Simulation summary

At the r2SCAN+rVV10 level, wurtzite GaN with Sr on 4.17% of the cation sites and Hf on 4.17% of the cation sites (stress-free, one quasi-random Ga44Sr2Hf2N48 cell, lowest unconstrained path found for polarization reversal in 48 formula units) shows a transition-state cell volume normalised by the number of cation sites of 24.03 Å3, a saddle-point c/a ratio of 1.634 and a calculated band gap (at the transition state) of 1.7 eV.

At the r2SCAN+rVV10 level, polar HfO2 (Pca2_1, No. 29) with 12.5% overall cation-site La occupancy built up by successively filling adjacent cation layers parallel to the bc plane and 3.12% of the O positions left empty to compensate (relaxed lattice, Hf28La4O62 simulation cell) shows a V/N_cation of 34.51 Å3 and a mean polar displacement of the anions from their fluorite sites of 0.195 Å.